Calculated properties

formula & symmetry & case & theory & remark & highest Γ-point phonon frequency [1/cm] \\
\hline
Sn3Si4C3 & R3m & +1% biaxial strain parallel to (0001) & PET-OMat-S (machine-learned potential) & without LO-TO splitting & 821 \\
NaGeO6I & P312 & -1% biaxial strain in the (0001) plane & PET-OMat-S (machine-learned potential) & without LO-TO splitting & 682 \\
AuSeCl & P-1 & - & rVV10 & without LO-TO splitting & 318 \\
ScLaAl2Si2 & P-3m1 & - & HSE06 & without LO-TO splitting & 453 \\